DFT results

Boltzmann equation in r²SCAN, with Ga's mass set to 27 gives Ga6MoO12 (space group R-3) (temperature: 300, mass of: Ga, mass: 27.0) a relative coherence contribution to the lattice thermal conductivity at 300 K (BTE, r2SCAN, one element's mass changed) of 38.52 %, a four-phonon contribution to the total scattering rate of heat-carrying phonons at 300 K with one element's mass modified (BTE, r2SCAN) of 6.3 %, a phonon mean free path at 50% cumulative lattice thermal conductivity at 300 K (BTE, r2SCAN, one element's mass changed) of 12.3 nm, a κph,a (300 K, r2SCAN BTE, modified mass for one atomic species) of 3.55 W/mK, a r2SCAN lattice thermal conductivity κ_lat in the b direction at 300 K from the Boltzmann transport equation with one element's mass altered of 3.55 W/mK and a κL along c at 300 K (r2SCAN BTE, mass of one atomic species changed) of 3.99 W/mK.
Boltzmann equation in r²SCAN, with Se's mass set to 32.1 gives Mg2SeS (space group P-4m2) (temperature: 300, mass of: Se, mass: 32.1) a relative coherence contribution to the lattice thermal conductivity at 300 K (BTE, r2SCAN, one element's mass changed) of 0.33 %, a four-phonon contribution to the total scattering rate of heat-carrying phonons at 300 K with one element's mass modified (BTE, r2SCAN) of 12.1 %, a phonon mean free path at 50% cumulative lattice thermal conductivity at 300 K (BTE, r2SCAN, one element's mass changed) of 66.7 nm, a κph,a (300 K, r2SCAN BTE, modified mass for one atomic species) of 32.99 W/mK, a r2SCAN lattice thermal conductivity κ_lat in the b direction at 300 K from the Boltzmann transport equation with one element's mass altered of 32.99 W/mK and a κL along c at 300 K (r2SCAN BTE, mass of one atomic species changed) of 29.84 W/mK.
Boltzmann equation in r²SCAN, with Sr's mass set to 40.1 gives double perovskite CaO6Sr2U (temperature: 300, mass of: Sr, mass: 40.1) a relative coherence contribution to the lattice thermal conductivity at 300 K (BTE, r2SCAN, one element's mass changed) of 14.59 %, a four-phonon contribution to the total scattering rate of heat-carrying phonons at 300 K with one element's mass modified (BTE, r2SCAN) of 12.9 %, a phonon mean free path at 50% cumulative lattice thermal conductivity at 300 K (BTE, r2SCAN, one element's mass changed) of 31.7 nm, a κph,a (300 K, r2SCAN BTE, modified mass for one atomic species) of 3.47 W/mK, a r2SCAN lattice thermal conductivity κ_lat in the b direction at 300 K from the Boltzmann transport equation with one element's mass altered of 3.22 W/mK and a κL along c at 300 K (r2SCAN BTE, mass of one atomic species changed) of 3.27 W/mK.
Boltzmann equation in r²SCAN, with Be's mass set to 112.4 gives As2BeGe (space group I-42d) (temperature: 300, mass of: Be, mass: 112.4) a relative coherence contribution to the lattice thermal conductivity at 300 K (BTE, r2SCAN, one element's mass changed) of 0.76 %, a four-phonon contribution to the total scattering rate of heat-carrying phonons at 300 K with one element's mass modified (BTE, r2SCAN) of 6.6 %, a phonon mean free path at 50% cumulative lattice thermal conductivity at 300 K (BTE, r2SCAN, one element's mass changed) of 434.7 nm, a κph,a (300 K, r2SCAN BTE, modified mass for one atomic species) of 27.78 W/mK, a r2SCAN lattice thermal conductivity κ_lat in the b direction at 300 K from the Boltzmann transport equation with one element's mass altered of 27.78 W/mK and a κL along c at 300 K (r2SCAN BTE, mass of one atomic species changed) of 26.90 W/mK.
Boltzmann equation in r²SCAN, with Pb's mass set to 72.6 predicts that BaPbTeO6 (space group P312) (temperature: 300, grain: 20, mass of: Pb, mass: 72.6) has a relative coherence contribution to the lattice thermal conductivity at 300 K (BTE, r2SCAN, one element's mass changed) of 3.64 %, a four-phonon contribution to the total scattering rate of heat-carrying phonons at 300 K with one element's mass modified (BTE, r2SCAN) of 7.4 %, a phonon mean free path at 50% cumulative lattice thermal conductivity at 300 K (BTE, r2SCAN, one element's mass changed) of 21.8 nm, a κph,a (300 K, r2SCAN BTE, modified mass for one atomic species) of 4.67 W/mK, a r2SCAN lattice thermal conductivity κ_lat in the b direction at 300 K from the Boltzmann transport equation with one element's mass altered of 4.67 W/mK and a κL along c at 300 K (r2SCAN BTE, mass of one atomic species changed) of 2.99 W/mK.
Boltzmann equation in r²SCAN, with Zn's mass set to 24.3 gives Zn3V2O8 (space group Cmce) (temperature: 300, mass of: Zn, mass: 24.3) a relative coherence contribution to the lattice thermal conductivity at 300 K (BTE, r2SCAN, one element's mass changed) of 16.63 %, a four-phonon contribution to the total scattering rate of heat-carrying phonons at 300 K with one element's mass modified (BTE, r2SCAN) of 7.5 %, a phonon mean free path at 50% cumulative lattice thermal conductivity at 300 K (BTE, r2SCAN, one element's mass changed) of 25.2 nm, a κph,a (300 K, r2SCAN BTE, modified mass for one atomic species) of 3.93 W/mK, a r2SCAN lattice thermal conductivity κ_lat in the b direction at 300 K from the Boltzmann transport equation with one element's mass altered of 3.96 W/mK and a κL along c at 300 K (r2SCAN BTE, mass of one atomic species changed) of 5.40 W/mK.
Boltzmann equation in r²SCAN, with Li's mass set to 1 predicts that cubic AlF6K2Li (temperature: 300, mass of: Li, mass: 1.0) has a relative coherence contribution to the lattice thermal conductivity at 300 K (BTE, r2SCAN, one element's mass changed) of 10.80 %, a four-phonon contribution to the total scattering rate of heat-carrying phonons at 300 K with one element's mass modified (BTE, r2SCAN) of 20.1 %, a phonon mean free path at 50% cumulative lattice thermal conductivity at 300 K (BTE, r2SCAN, one element's mass changed) of 16.1 nm, a κph,a (300 K, r2SCAN BTE, modified mass for one atomic species) of 3.67 W/mK, a r2SCAN lattice thermal conductivity κ_lat in the b direction at 300 K from the Boltzmann transport equation with one element's mass altered of 3.67 W/mK and a κL along c at 300 K (r2SCAN BTE, mass of one atomic species changed) of 3.67 W/mK.
Boltzmann equation in r²SCAN, with Bi's mass set to 27 predicts that mullite-type Al4Bi2O9 (temperature: 300, mass of: Bi, mass: 27.0) has a relative coherence contribution to the lattice thermal conductivity at 300 K (BTE, r2SCAN, one element's mass changed) of 6.14 %, a four-phonon contribution to the total scattering rate of heat-carrying phonons at 300 K with one element's mass modified (BTE, r2SCAN) of 5.4 %, a phonon mean free path at 50% cumulative lattice thermal conductivity at 300 K (BTE, r2SCAN, one element's mass changed) of 66.6 nm, a κph,a (300 K, r2SCAN BTE, modified mass for one atomic species) of 9.34 W/mK, a r2SCAN lattice thermal conductivity κ_lat in the b direction at 300 K from the Boltzmann transport equation with one element's mass altered of 11.64 W/mK and a κL along c at 300 K (r2SCAN BTE, mass of one atomic species changed) of 13.19 W/mK.
Boltzmann equation in r²SCAN+rVV10, with Si's mass set to 118.7 predicts that chalcopyrite zinc silicon diphosphide (temperature: 300, mass of: Si, mass: 118.7) has a relative coherence contribution to the lattice thermal conductivity at 300 K (BTE, r2SCAN, one element's mass changed) of 0.62 %, a four-phonon contribution to the total scattering rate of heat-carrying phonons at 300 K with one element's mass modified (BTE, r2SCAN) of 9.4 %, a phonon mean free path at 50% cumulative lattice thermal conductivity at 300 K (BTE, r2SCAN, one element's mass changed) of 562.3 nm, a κph,a (300 K, r2SCAN BTE, modified mass for one atomic species) of 48.93 W/mK, a r2SCAN lattice thermal conductivity κ_lat in the b direction at 300 K from the Boltzmann transport equation with one element's mass altered of 48.93 W/mK and a κL along c at 300 K (r2SCAN BTE, mass of one atomic species changed) of 53.06 W/mK.
Boltzmann equation in r²SCAN, with Ba's mass set to 87.6 predicts that Ba2La2O5 (space group Cmce) (temperature: 300, mass of: Ba, mass: 87.6) has a relative coherence contribution to the lattice thermal conductivity at 300 K (BTE, r2SCAN, one element's mass changed) of 29.66 %, a four-phonon contribution to the total scattering rate of heat-carrying phonons at 300 K with one element's mass modified (BTE, r2SCAN) of 11.6 %, a phonon mean free path at 50% cumulative lattice thermal conductivity at 300 K (BTE, r2SCAN, one element's mass changed) of 6.5 nm, a κph,a (300 K, r2SCAN BTE, modified mass for one atomic species) of 2.02 W/mK, a r2SCAN lattice thermal conductivity κ_lat in the b direction at 300 K from the Boltzmann transport equation with one element's mass altered of 1.53 W/mK and a κL along c at 300 K (r2SCAN BTE, mass of one atomic species changed) of 1.86 W/mK.
Boltzmann equation in r²SCAN, with Zr's mass set to 47.9 gives O8SiZr3 (space group P-43m) (temperature: 300, grain: 20, mass of: Zr, mass: 47.9) a relative coherence contribution to the lattice thermal conductivity at 300 K (BTE, r2SCAN, one element's mass changed) of 6.66 %, a four-phonon contribution to the total scattering rate of heat-carrying phonons at 300 K with one element's mass modified (BTE, r2SCAN) of 6.0 %, a phonon mean free path at 50% cumulative lattice thermal conductivity at 300 K (BTE, r2SCAN, one element's mass changed) of 14.8 nm, a κph,a (300 K, r2SCAN BTE, modified mass for one atomic species) of 8.32 W/mK, a r2SCAN lattice thermal conductivity κ_lat in the b direction at 300 K from the Boltzmann transport equation with one element's mass altered of 8.32 W/mK and a κL along c at 300 K (r2SCAN BTE, mass of one atomic species changed) of 8.32 W/mK.
Boltzmann equation in r²SCAN, with K's mass set to 204.4 gives KLaSe2 (space group R-3m) (temperature: 300, mass of: K, mass: 204.4) a relative coherence contribution to the lattice thermal conductivity at 300 K (BTE, r2SCAN, one element's mass changed) of 2.80 %, a four-phonon contribution to the total scattering rate of heat-carrying phonons at 300 K with one element's mass modified (BTE, r2SCAN) of 12.1 %, a phonon mean free path at 50% cumulative lattice thermal conductivity at 300 K (BTE, r2SCAN, one element's mass changed) of 13.5 nm, a κph,a (300 K, r2SCAN BTE, modified mass for one atomic species) of 2.33 W/mK, a r2SCAN lattice thermal conductivity κ_lat in the b direction at 300 K from the Boltzmann transport equation with one element's mass altered of 2.33 W/mK and a κL along c at 300 K (r2SCAN BTE, mass of one atomic species changed) of 1.36 W/mK.
Boltzmann equation in r²SCAN, with Ta's mass set to 92.9 gives SnTa2O6 (space group C2/c) (temperature: 300, mass of: Ta, mass: 92.9) a relative coherence contribution to the lattice thermal conductivity at 300 K (BTE, r2SCAN, one element's mass changed) of 16.67 %, a four-phonon contribution to the total scattering rate of heat-carrying phonons at 300 K with one element's mass modified (BTE, r2SCAN) of 15.6 %, a phonon mean free path at 50% cumulative lattice thermal conductivity at 300 K (BTE, r2SCAN, one element's mass changed) of 18.2 nm, a κph,a (300 K, r2SCAN BTE, modified mass for one atomic species) of 2.57 W/mK, a r2SCAN lattice thermal conductivity κ_lat in the b direction at 300 K from the Boltzmann transport equation with one element's mass altered of 3.09 W/mK and a κL along c at 300 K (r2SCAN BTE, mass of one atomic species changed) of 4.00 W/mK.
Boltzmann equation in r²SCAN, with Cl's mass set to 1 predicts that CClLaN2 (space group P2_1/m) (temperature: 300, mass of: Cl, mass: 1.0) has a relative coherence contribution to the lattice thermal conductivity at 300 K (BTE, r2SCAN, one element's mass changed) of 2.62 %, a four-phonon contribution to the total scattering rate of heat-carrying phonons at 300 K with one element's mass modified (BTE, r2SCAN) of 5.5 %, a phonon mean free path at 50% cumulative lattice thermal conductivity at 300 K (BTE, r2SCAN, one element's mass changed) of 43.9 nm, a κph,a (300 K, r2SCAN BTE, modified mass for one atomic species) of 7.80 W/mK, a r2SCAN lattice thermal conductivity κ_lat in the b direction at 300 K from the Boltzmann transport equation with one element's mass altered of 7.11 W/mK and a κL along c at 300 K (r2SCAN BTE, mass of one atomic species changed) of 4.92 W/mK.
Boltzmann equation in r²SCAN, with Se's mass set to 32.1 gives CdSe2Zn (space group P-4m2) (temperature: 300, grain: 20, mass of: Se, mass: 32.1) a relative coherence contribution to the lattice thermal conductivity at 300 K (BTE, r2SCAN, one element's mass changed) of 0.58 %, a four-phonon contribution to the total scattering rate of heat-carrying phonons at 300 K with one element's mass modified (BTE, r2SCAN) of 29.0 %, a phonon mean free path at 50% cumulative lattice thermal conductivity at 300 K (BTE, r2SCAN, one element's mass changed) of 144.4 nm, a κph,a (300 K, r2SCAN BTE, modified mass for one atomic species) of 11.01 W/mK, a r2SCAN lattice thermal conductivity κ_lat in the b direction at 300 K from the Boltzmann transport equation with one element's mass altered of 11.01 W/mK and a κL along c at 300 K (r2SCAN BTE, mass of one atomic species changed) of 9.88 W/mK.
Boltzmann equation in r²SCAN, with Mg's mass set to 65.4 gives MgSe4Zn3 (space group P-43m) (temperature: 300, mass of: Mg, mass: 65.4) a relative coherence contribution to the lattice thermal conductivity at 300 K (BTE, r2SCAN, one element's mass changed) of 2.03 %, a four-phonon contribution to the total scattering rate of heat-carrying phonons at 300 K with one element's mass modified (BTE, r2SCAN) of 14.8 %, a phonon mean free path at 50% cumulative lattice thermal conductivity at 300 K (BTE, r2SCAN, one element's mass changed) of 103.9 nm, a κph,a (300 K, r2SCAN BTE, modified mass for one atomic species) of 13.56 W/mK, a r2SCAN lattice thermal conductivity κ_lat in the b direction at 300 K from the Boltzmann transport equation with one element's mass altered of 13.56 W/mK and a κL along c at 300 K (r2SCAN BTE, mass of one atomic species changed) of 13.56 W/mK.
Boltzmann equation in r²SCAN, with Li's mass set to 64 predicts that LiAlTe2 (space group I-42d) (temperature: 300, mass of: Li, mass: 64.0) has a relative coherence contribution to the lattice thermal conductivity at 300 K (BTE, r2SCAN, one element's mass changed) of 2.13 %, a four-phonon contribution to the total scattering rate of heat-carrying phonons at 300 K with one element's mass modified (BTE, r2SCAN) of 13.2 %, a phonon mean free path at 50% cumulative lattice thermal conductivity at 300 K (BTE, r2SCAN, one element's mass changed) of 88.7 nm, a κph,a (300 K, r2SCAN BTE, modified mass for one atomic species) of 3.52 W/mK, a r2SCAN lattice thermal conductivity κ_lat in the b direction at 300 K from the Boltzmann transport equation with one element's mass altered of 3.52 W/mK and a κL along c at 300 K (r2SCAN BTE, mass of one atomic species changed) of 4.14 W/mK.
Boltzmann equation in r²SCAN, with Hf's mass set to 91.2 gives HfSiO4 (hafnium orthosilicate) (space group I4_1/amd) (temperature: 300, grain: 20, mass of: Hf, mass: 91.2) a relative coherence contribution to the lattice thermal conductivity at 300 K (BTE, r2SCAN, one element's mass changed) of 1.68 %, a four-phonon contribution to the total scattering rate of heat-carrying phonons at 300 K with one element's mass modified (BTE, r2SCAN) of 3.9 %, a phonon mean free path at 50% cumulative lattice thermal conductivity at 300 K (BTE, r2SCAN, one element's mass changed) of 59.4 nm, a κph,a (300 K, r2SCAN BTE, modified mass for one atomic species) of 21.82 W/mK, a r2SCAN lattice thermal conductivity κ_lat in the b direction at 300 K from the Boltzmann transport equation with one element's mass altered of 21.82 W/mK and a κL along c at 300 K (r2SCAN BTE, mass of one atomic species changed) of 25.28 W/mK.
Boltzmann equation in r²SCAN, with K's mass set to 133 predicts that IrKSe2 (space group R-3m) (temperature: 300, mass of: K, mass: 133.0) has a relative coherence contribution to the lattice thermal conductivity at 300 K (BTE, r2SCAN, one element's mass changed) of 0.96 %, a four-phonon contribution to the total scattering rate of heat-carrying phonons at 300 K with one element's mass modified (BTE, r2SCAN) of 19.9 %, a phonon mean free path at 50% cumulative lattice thermal conductivity at 300 K (BTE, r2SCAN, one element's mass changed) of 16.8 nm, a κph,a (300 K, r2SCAN BTE, modified mass for one atomic species) of 7.60 W/mK, a r2SCAN lattice thermal conductivity κ_lat in the b direction at 300 K from the Boltzmann transport equation with one element's mass altered of 7.60 W/mK and a κL along c at 300 K (r2SCAN BTE, mass of one atomic species changed) of 1.89 W/mK.
Boltzmann equation in r²SCAN, with Sb's mass set to 31 gives BaCdFSb (space group P4/nmm) (temperature: 300, mass of: Sb, mass: 31.0) a relative coherence contribution to the lattice thermal conductivity at 300 K (BTE, r2SCAN, one element's mass changed) of 4.62 %, a four-phonon contribution to the total scattering rate of heat-carrying phonons at 300 K with one element's mass modified (BTE, r2SCAN) of 12.9 %, a phonon mean free path at 50% cumulative lattice thermal conductivity at 300 K (BTE, r2SCAN, one element's mass changed) of 26.1 nm, a κph,a (300 K, r2SCAN BTE, modified mass for one atomic species) of 3.32 W/mK, a r2SCAN lattice thermal conductivity κ_lat in the b direction at 300 K from the Boltzmann transport equation with one element's mass altered of 3.32 W/mK and a κL along c at 300 K (r2SCAN BTE, mass of one atomic species changed) of 2.19 W/mK.
Boltzmann equation in r²SCAN, with N's mass set to 56 gives N4SiSnZn2 (space group Pmn2_1) (temperature: 300, mass of: N, mass: 56.0) a relative coherence contribution to the lattice thermal conductivity at 300 K (BTE, r2SCAN, one element's mass changed) of 0.62 %, a four-phonon contribution to the total scattering rate of heat-carrying phonons at 300 K with one element's mass modified (BTE, r2SCAN) of 3.5 %, a phonon mean free path at 50% cumulative lattice thermal conductivity at 300 K (BTE, r2SCAN, one element's mass changed) of 198.7 nm, a κph,a (300 K, r2SCAN BTE, modified mass for one atomic species) of 27.73 W/mK, a r2SCAN lattice thermal conductivity κ_lat in the b direction at 300 K from the Boltzmann transport equation with one element's mass altered of 22.05 W/mK and a κL along c at 300 K (r2SCAN BTE, mass of one atomic species changed) of 29.23 W/mK.
Boltzmann equation in r²SCAN+rVV10, with H's mass set to 8 gives AlH6LiMg (space group P321) (temperature: 300, mass of: H, mass: 8.0) a relative coherence contribution to the lattice thermal conductivity at 300 K (BTE, r2SCAN, one element's mass changed) of 11.61 %, a four-phonon contribution to the total scattering rate of heat-carrying phonons at 300 K with one element's mass modified (BTE, r2SCAN) of 5.0 %, a phonon mean free path at 50% cumulative lattice thermal conductivity at 300 K (BTE, r2SCAN, one element's mass changed) of 28.3 nm, a κph,a (300 K, r2SCAN BTE, modified mass for one atomic species) of 5.42 W/mK, a r2SCAN lattice thermal conductivity κ_lat in the b direction at 300 K from the Boltzmann transport equation with one element's mass altered of 5.42 W/mK and a κL along c at 300 K (r2SCAN BTE, mass of one atomic species changed) of 5.60 W/mK.
Boltzmann equation in r²SCAN+rVV10, with Cd's mass set to 24.3 gives CdMgTe2 (space group P-4m2) (temperature: 300, mass of: Cd, mass: 24.3) a relative coherence contribution to the lattice thermal conductivity at 300 K (BTE, r2SCAN, one element's mass changed) of 0.56 %, a four-phonon contribution to the total scattering rate of heat-carrying phonons at 300 K with one element's mass modified (BTE, r2SCAN) of 21.4 %, a phonon mean free path at 50% cumulative lattice thermal conductivity at 300 K (BTE, r2SCAN, one element's mass changed) of 159.9 nm, a κph,a (300 K, r2SCAN BTE, modified mass for one atomic species) of 9.29 W/mK, a r2SCAN lattice thermal conductivity κ_lat in the b direction at 300 K from the Boltzmann transport equation with one element's mass altered of 9.29 W/mK and a κL along c at 300 K (r2SCAN BTE, mass of one atomic species changed) of 9.30 W/mK.
Boltzmann equation in r²SCAN, with Sr's mass set to 40.1 predicts that Al3N5Sr3 (space group P-1) (temperature: 300, mass of: Sr, mass: 40.1) has a relative coherence contribution to the lattice thermal conductivity at 300 K (BTE, r2SCAN, one element's mass changed) of 7.00 %, a four-phonon contribution to the total scattering rate of heat-carrying phonons at 300 K with one element's mass modified (BTE, r2SCAN) of 6.0 %, a phonon mean free path at 50% cumulative lattice thermal conductivity at 300 K (BTE, r2SCAN, one element's mass changed) of 76.7 nm, a κph,a (300 K, r2SCAN BTE, modified mass for one atomic species) of 7.75 W/mK, a r2SCAN lattice thermal conductivity κ_lat in the b direction at 300 K from the Boltzmann transport equation with one element's mass altered of 6.71 W/mK and a κL along c at 300 K (r2SCAN BTE, mass of one atomic species changed) of 8.14 W/mK.
Boltzmann equation in r²SCAN, with In's mass set to 69.7 gives In2MoO6 (space group P4_2/mnm) (temperature: 300, mass of: In, mass: 69.7) a relative coherence contribution to the lattice thermal conductivity at 300 K (BTE, r2SCAN, one element's mass changed) of 8.64 %, a four-phonon contribution to the total scattering rate of heat-carrying phonons at 300 K with one element's mass modified (BTE, r2SCAN) of 7.6 %, a phonon mean free path at 50% cumulative lattice thermal conductivity at 300 K (BTE, r2SCAN, one element's mass changed) of 23.4 nm, a κph,a (300 K, r2SCAN BTE, modified mass for one atomic species) of 8.63 W/mK, a r2SCAN lattice thermal conductivity κ_lat in the b direction at 300 K from the Boltzmann transport equation with one element's mass altered of 8.63 W/mK and a κL along c at 300 K (r2SCAN BTE, mass of one atomic species changed) of 7.91 W/mK.
Boltzmann equation in r²SCAN, with Bi's mass set to 140.9 gives tetragonal zircon BiVO4 (space group I41/amd) (temperature: 300, grain: 20, mass of: Bi, mass: 140.9) a relative coherence contribution to the lattice thermal conductivity at 300 K (BTE, r2SCAN, one element's mass changed) of 24.10 %, a four-phonon contribution to the total scattering rate of heat-carrying phonons at 300 K with one element's mass modified (BTE, r2SCAN) of 18.3 %, a phonon mean free path at 50% cumulative lattice thermal conductivity at 300 K (BTE, r2SCAN, one element's mass changed) of 5.2 nm, a κph,a (300 K, r2SCAN BTE, modified mass for one atomic species) of 1.68 W/mK, a r2SCAN lattice thermal conductivity κ_lat in the b direction at 300 K from the Boltzmann transport equation with one element's mass altered of 1.68 W/mK and a κL along c at 300 K (r2SCAN BTE, mass of one atomic species changed) of 2.62 W/mK.
Boltzmann equation in r²SCAN, with Lu's mass set to 27 predicts that GaLuO3 (space group P6_3cm) (temperature: 300, mass of: Lu, mass: 27.0) has a relative coherence contribution to the lattice thermal conductivity at 300 K (BTE, r2SCAN, one element's mass changed) of 6.08 %, a four-phonon contribution to the total scattering rate of heat-carrying phonons at 300 K with one element's mass modified (BTE, r2SCAN) of 2.6 %, a phonon mean free path at 50% cumulative lattice thermal conductivity at 300 K (BTE, r2SCAN, one element's mass changed) of 79.0 nm, a κph,a (300 K, r2SCAN BTE, modified mass for one atomic species) of 15.26 W/mK, a r2SCAN lattice thermal conductivity κ_lat in the b direction at 300 K from the Boltzmann transport equation with one element's mass altered of 15.26 W/mK and a κL along c at 300 K (r2SCAN BTE, mass of one atomic species changed) of 16.31 W/mK.
Boltzmann equation in r²SCAN, with Hf's mass set to 91.2 predicts that HfMg2O4 (space group C2/m) (temperature: 300, mass of: Hf, mass: 91.2) has a relative coherence contribution to the lattice thermal conductivity at 300 K (BTE, r2SCAN, one element's mass changed) of 2.42 %, a four-phonon contribution to the total scattering rate of heat-carrying phonons at 300 K with one element's mass modified (BTE, r2SCAN) of 10.5 %, a phonon mean free path at 50% cumulative lattice thermal conductivity at 300 K (BTE, r2SCAN, one element's mass changed) of 80.6 nm, a κph,a (300 K, r2SCAN BTE, modified mass for one atomic species) of 10.12 W/mK, a r2SCAN lattice thermal conductivity κ_lat in the b direction at 300 K from the Boltzmann transport equation with one element's mass altered of 18.91 W/mK and a κL along c at 300 K (r2SCAN BTE, mass of one atomic species changed) of 13.62 W/mK.
Boltzmann equation in r²SCAN, with Na's mass set to 92 gives Al5NaO12Ti2 (space group Pbam) (temperature: 300, mass of: Na, mass: 92.0) a relative coherence contribution to the lattice thermal conductivity at 300 K (BTE, r2SCAN, one element's mass changed) of 9.54 %, a four-phonon contribution to the total scattering rate of heat-carrying phonons at 300 K with one element's mass modified (BTE, r2SCAN) of 6.9 %, a phonon mean free path at 50% cumulative lattice thermal conductivity at 300 K (BTE, r2SCAN, one element's mass changed) of 10.4 nm, a κph,a (300 K, r2SCAN BTE, modified mass for one atomic species) of 4.18 W/mK, a r2SCAN lattice thermal conductivity κ_lat in the b direction at 300 K from the Boltzmann transport equation with one element's mass altered of 3.96 W/mK and a κL along c at 300 K (r2SCAN BTE, mass of one atomic species changed) of 17.52 W/mK.
Boltzmann equation in r²SCAN, with Hg's mass set to 60.7 gives GeHg2P4Si (space group I-4) (temperature: 300, mass of: Hg, mass: 60.7) a relative coherence contribution to the lattice thermal conductivity at 300 K (BTE, r2SCAN, one element's mass changed) of 1.95 %, a four-phonon contribution to the total scattering rate of heat-carrying phonons at 300 K with one element's mass modified (BTE, r2SCAN) of 17.7 %, a phonon mean free path at 50% cumulative lattice thermal conductivity at 300 K (BTE, r2SCAN, one element's mass changed) of 170.7 nm, a κph,a (300 K, r2SCAN BTE, modified mass for one atomic species) of 5.59 W/mK, a r2SCAN lattice thermal conductivity κ_lat in the b direction at 300 K from the Boltzmann transport equation with one element's mass altered of 5.59 W/mK and a κL along c at 300 K (r2SCAN BTE, mass of one atomic species changed) of 5.23 W/mK.
Boltzmann equation in r²SCAN, with Ru's mass set to 190.2 predicts that RuP4 (ruthenium tetraphosphide) (space group P2_1/c) (temperature: 300, mass of: Ru, mass: 190.2) has a relative coherence contribution to the lattice thermal conductivity at 300 K (BTE, r2SCAN, one element's mass changed) of 1.35 %, a four-phonon contribution to the total scattering rate of heat-carrying phonons at 300 K with one element's mass modified (BTE, r2SCAN) of 1.4 %, a phonon mean free path at 50% cumulative lattice thermal conductivity at 300 K (BTE, r2SCAN, one element's mass changed) of 194.6 nm, a κph,a (300 K, r2SCAN BTE, modified mass for one atomic species) of 21.79 W/mK, a r2SCAN lattice thermal conductivity κ_lat in the b direction at 300 K from the Boltzmann transport equation with one element's mass altered of 16.90 W/mK and a κL along c at 300 K (r2SCAN BTE, mass of one atomic species changed) of 21.62 W/mK.
Boltzmann equation in r²SCAN, with Mg's mass set to 63.3 gives Mg3SSe2 (space group Cmc2_1) (temperature: 300, mass of: Mg, mass: 63.3) a relative coherence contribution to the lattice thermal conductivity at 300 K (BTE, r2SCAN, one element's mass changed) of 1.25 %, a four-phonon contribution to the total scattering rate of heat-carrying phonons at 300 K with one element's mass modified (BTE, r2SCAN) of 12.4 %, a phonon mean free path at 50% cumulative lattice thermal conductivity at 300 K (BTE, r2SCAN, one element's mass changed) of 124.5 nm, a κph,a (300 K, r2SCAN BTE, modified mass for one atomic species) of 10.74 W/mK, a r2SCAN lattice thermal conductivity κ_lat in the b direction at 300 K from the Boltzmann transport equation with one element's mass altered of 11.26 W/mK and a κL along c at 300 K (r2SCAN BTE, mass of one atomic species changed) of 12.10 W/mK.